Calculated properties

Task: estimate the r2SCAN+rVV10 result for BaRhAgSb2 (space group P4/nmm).
Answer: CIELAB lightness 64, CIELAB a* 11, color parameter b* 1 and CIELAB chroma C* 11

Q: What does r2SCAN+rVV10 give for tin-119 Mössbauer spectra of Cs$_{3}$AgSn$_{2}$Cl$_{9}$ (space group P$\bar{3}$m1, #164)?
A: The Sn Mössbauer isomer shift with respect to CaSnO$_{3}$ or SnO$_{2}$ is 3.49 mm/s, the Mössbauer quadrupole splitting of tin is 0.09 mm/s, the electric field gradient (EFG) V$_{zz}$ at tin nuclei is -1.05 ×10²¹ V/m² and the EFG asymmetry (Sn) is 0.00.

Q: What does r2SCAN+rVV10 give for Fr$_{2}$RbBiBr$_{6}$ (space group P2$_{1}$/c, #14)?
A: The Bi–Br nearest-neighbor distance is 2.86 Å, the Rb–Br nearest-neighbor distance is 3.28 Å and the Fr–Br nearest-neighbor distance is 3.66 Å.

Task: estimate the r2SCAN result for LiAgGeO3 (space group Pnma).
Answer: CBM effective mass 0.41 mₑ